Calculated properties

- LiMoO₂(PO₄) (Pbcn): r²SCAN Mo quadrupolar coupling constant CQ (absolute value) 5.18 MHz, highest NQR transition frequency for Mo 1.39 MHz, P-site Vzz -2.69 ×10²¹ V/m², electric field gradient asymmetry η at the phosphorus nucleus 0.99
- Cs₃NaTh₂S₆ (C2/m): r²SCAN+rVV10 Th quadrupolar coupling constant CQ (absolute value) 825 MHz, highest NQR transition frequency for Th 247 MHz
- SrGa₂Al (Pnma): r²SCAN Al quadrupolar coupling constant CQ (absolute value) 3.42 MHz, highest NQR transition frequency for Al 0.955 MHz
- HfZr₂NiIr₂Ga₃ (Amm2): r²SCAN Zr quadrupolar coupling constant CQ (absolute value) 27.5 MHz, highest NQR transition frequency for Zr 8.02 MHz, Ni-site Vzz 3.94 ×10²¹ V/m², electric field gradient asymmetry η at the nickel nucleus 0.10, Ni quadrupolar coupling constant CQ (absolute value) 15.5 MHz, highest NQR transition frequency for Ni 7.74 MHz
- C4H10ClF2N (P21/c): r²SCAN+rVV10 Cl quadrupolar coupling constant CQ (absolute value) 5.82 MHz, highest NQR transition frequency for Cl 3.15 MHz
- Cs2Tl3Bi (C2/c): r²SCAN Bi quadrupolar coupling constant CQ (absolute value) 368 MHz, highest NQR transition frequency for Bi 58.5 MHz
- BaLaSi (Pnma): r²SCAN La quadrupolar coupling constant CQ (absolute value) 43.9 MHz, highest NQR transition frequency for La 8.79 MHz, Si-site Vzz 0.61 ×10²¹ V/m², electric field gradient asymmetry η at the silicon nucleus 0.04
- Ba₂Pd₂Ga (Immm): r²SCAN Pd quadrupolar coupling constant CQ (absolute value) 122 MHz, highest NQR transition frequency for Pd 33.1 MHz, Ga-site Vzz 4.19 ×10²¹ V/m², electric field gradient asymmetry η at the gallium nucleus 0.40, Ga quadrupolar coupling constant CQ (absolute value) 17.3 MHz, highest NQR transition frequency for Ga 8.89 MHz